Calculated properties

Within DFT-PBEsol, ordered Ta0.5Nb0.5W0.5Mo1.5 (space group P21/m) is found to have a density of states within about 0.4 eV of the Fermi energy of 0.518 states/eV per atom, a Voigt–Reuss–Hill shear modulus of 112.0 GPa, an E_VRH of 293.6 GPa, a VRH Poisson's ratio of 0.310, a longitudinal wave velocity of the polycrystalline aggregate of 5.630 km/s and a vt (polycrystal) of 2.952 km/s.

Within r2SCAN+SOC, hafnium on the barium site (Hf_Ba) in Ba2Nb5O9 (space group P4/mmm) (1 in 4) is found to have a density of states within about 0.4 eV of the Fermi energy of 0.253 states/eV per atom.